Simulation summary

r²SCAN+D3(BJ) predicts that ordered MgTe0.5S0.5 (Pm) (remark: doubtful: it includes the strain energy of another functional's geometry) has an energy of mixing from MgS and MgTe in the R3m structure of 35.52 meV/atom.